First-principles data

r2SCAN+D3(BJ) predicts that SnBiTe3 [R-3] has a harmonic mean of the directional hole effective masses of 0.413 mₑ.
PBEsol+U gives BaMoAsO₆ [P312, #149] a maximum site-projected spin moment of 0.931 μB.
PBEsol gives Ag₂CdSiTe₄ [I4̄2m, #121] a C33 of 59.78 GPa, a C44 of 20.78 GPa, a polycrystalline Poisson's ratio ν (Hill average) of 0.359, a v_L (polycrystal) of 3.406 km/s, a polycrystalline shear wave velocity of 1.597 km/s and a Debye temperature (elastic) of 171.3 K.
PET-MAD-S 1.6 (machine-learned potential) gives ZrTi₂Si₆ [C222, #21] a G_H of 95.64 GPa, a VRH-averaged elastic modulus E of 229.2 GPa, a polycrystalline Poisson's ratio ν (Hill average) of 0.198, a v_L (polycrystal) of 7.587 km/s, a polycrystalline shear wave velocity of 4.656 km/s and a Debye temperature (elastic) of 622.2 K.
LDA gives Na₄Cd₂S₂TeSe [Cm, #8] (remark: doubtful: it includes the strain energy of another functional's geometry) a ΔH_mix relative to Na₂CdSTe (P3m1) and Na₂CdSSe (P3m1) of 3.229 meV per atom.
PBEsol gives Er₂BiTe [R3̄m, #166] a cell volume per atom of 30.5 Å^3/atom.
N12 predicts that Rb2TaSCl5 [I4mm] has a theoretical band gap E_g of 2.25 eV.
r2SCAN predicts that Ba2LaNbO6 [I4/m] has a lattice parameter a of 6.076 angstrom, a c of 8.764 angstrom, a density of 6.185 g cm⁻³, a mean nearest-neighbour distance of 2.195 angstrom and a mean interatomic distance between barium and its 8 nearest neighbouring atoms of 2.910 angstrom.